NiCrHf$_2$ (No. 123) by DFT (PBEsol) (remark: without LO-TO splitting) -> top optical phonon 233 cm-1
Pd$_3$Ta (No. 59) by DFT (PBEsol) (remark: without LO-TO splitting) -> top optical phonon 229 cm-1
Li$_2$MgSiSe$_4$ (No. 121) by DFT (PBEsol) (remark: without LO-TO splitting) -> top optical phonon 443 cm-1
FePtO4 (Imm2) by r2SCAN meta-GGA (remark: without LO-TO splitting) -> top optical phonon 830 cm-1